Computed values

Q: What does HISS give for interstitial H close to the interface of HfO$_2$ on the Ga-terminated (001) surface of GaAs (5.4 Å into the GaAs from interface 2, the lower cation-terminated (001) face of GaAs against HfO2, bonded to 1 As + 1 Ga at charge +1, bonded to 1 Ga at charge -1) (remark: one site in one model; a metastable level in HSE06; its depth differs with its charge; the same calculation in HSE06 missed its lab check)?
A: The (0/-1) charge transition level above the VBM of GaAs is 0.72 eV.